Simulation summary

crystal & symmetry & system & method & result \\
\hline
Pd5Au2Zn2 (010) surface & #12 & t_film = 4.0 Å & PBEsol & theoretical E_gap 0.00 eV \\
WVS3Se & #44 & Cl_S (site 2 of 3), 1 in every 12 substituted & r2SCAN & near-Fermi-level density of states (DOS, window half-width ≈ 0.4 eV) 0.179 states/eV per atom; spin polarisation near the Fermi level -51.41 %; net μ_spin per cell 2.908 Bohr magnetons; largest single-site spin moment (m_max) 0.887 Bohr magnetons \\